Simulation summary

unfunctionalized (0001) face of hexagonal La2O3, N atom (bonded to 2 C, and to La of the surface) of intact adsorbed pyridine, coverage 0.83 per nm²; r²SCAN ΔSCF on r²SCAN+rVV10 geometries (remark: not checked against measurements; a little less sure, as it converged slowly); core-level N 1s binding-energy shift (relative to N bonded to 2 C in gaseous pyridine): -0.35 eV; final-state (screening) part of the N 1s shift (relative to N bonded to 2 C in gaseous pyridine): -1.46 eV
surface-hydroxylated m-HfO2(001) (7.6 OH_br/nm²), N atom (bonded to H and 2 C, and to Hf of the surface) of intact adsorbed HNMe2, coverage 0.95 per nm²; PBEsol ΔSCF on r²SCAN+rVV10 geometries (remark: not checked against measurements); core-level N 1s binding-energy shift (relative to N bonded to H and 2 C in gaseous HNMe2): -0.01 eV